Calculated properties

Crystal, Space group, Case, observed, Method, Remark, Result
monoclinic ZrGe3Si2N8, C2, +3% biaxial strain in the (001) plane, -, PET-OMAD-S (machine-learned potential), -, "energy difference ΔE with respect to the unstrained lattice 19.99 meV/atom; average in-plane normal stress (+ tensile, − compressive) 9.199 GPa"
orthorhombic WIr3O8, Cmmm, -, -, revPBE, -, density of states within about 0.4 eV of the Fermi energy 0.442 states/eV per atom
rhombohedral magnesium carbodiimide, R-3m, -, -, optB88-vdW, -, effective mass of electrons 0.92 m0
hexagonal AuCd, P-6m2, -, -, PW91, -, density of states within about 0.2 eV of the Fermi energy 0.305 states/eV per atom
tetragonal ZrFe4Al8, I4/mmm, no spin, -, DFT-PBEsol, "doubtful: the average over energy may be far from the value at the Fermi level itself, and can even change the other way", density of states within about 0.4 eV of the Fermi energy 0.959 states/eV per atom
hexagonal Ba2Mn2As2O, P63/mmc, -, -, PET-OMat-S (machine-learned potential), not the ground state, V/N 26 Å³ per atom
gallium(III) antimonide-I, -, -, bulk modulus 56.1 GPa (4-coordinated), DFT (LDA), -, K_0 56 GPa
trigonal Cr5Te8, P-3m1, -1% biaxial strain in the (0001) plane, -, PET-OMat-S (machine-learned potential), -, "energy difference ΔE with respect to the unstrained lattice 1.338 meV/atom; average in-plane normal stress (+ tensile, − compressive) -0.849 GPa"